Computed values

orthorhombic Ta₂NbSi₆ (C222), under biaxial strain of +0.8% in the (100) plane
functional: DFT-PBE
density of states within about 0.2 eV of the Fermi level: 0.385 states/eV per atom
energy relative to the unstrained cell: 2.588 meV/atom
mean in-plane stress, positive in tension: 3.551 GPa